DFT results

Crystal & Space group & Case & Method & Result \\
\hline
PdIn & Pm-3m & (111) in-plane biaxial strain of +3%, no out-of-plane cell relaxation & LAK & D(E) averaged from about 0.2 eV below to about 0.2 eV above E$_{F}$ 0.376 states/eV per atom; mean Fermi velocity ⟨v$_{F}$⟩ 9.737 10⁵ m/s; energy relative to the unstrained structure 19.61 meV/atom; average of the two in-plane principal stresses (tension taken as positive) 5.694 GPa \\
Cs$_{4}$Au$_{2}$AsP & Amm2 & - & HSE & theoretical minimum direct band gap 1.508 eV; hole effective mass m$_{h}$* harmonically averaged over directions 0.909 mₑ \\